formula & space group & case & theory & result \\
\hline
4H-SiC & P63mc & Cl on C's site next to interstitial O, 4H polytype, charge 0, spin 1/2, on the quasi-cubic site of C, about Cs symmetry, nucleus: Cl with 2 Si at 2.10 to 2.21 Å and 1 O at 2.29 Å, part of the defect, 2.21 Å from the atom with the most spin & DFT-HSE06 & ³⁵Cl quadrupole coupling constant -28.6 MHz; electric field gradient asymmetry parameter 0.14; local spin population from Voronoi analysis 0.020 electrons; net s-electron spin within the atom's projector augmented-wave sphere 0.008 electrons; N$_p$↑ − N$_p$↓ in the atom's PAW sphere 0.002 electrons; atomic d spin population ρ$_d$ (PAW sphere) 0.005 electrons \\
m-zirconia & - & chlorine substitutional on oxygen, charge 0, spin 1/2, on the O site with 3 Zr at a mean 2.09 Å, about C1 symmetry, nucleus: Cl with 3 Zr at 2.44 to 2.60 Å and 3 O at 2.64 to 2.71 Å, part of the defect, 2.44 Å from the atom with the most spin & r2SCAN on HSE06 geometries & ³⁵Cl quadrupole coupling constant 9.72 MHz; local spin population from Voronoi analysis 0.014 electrons \\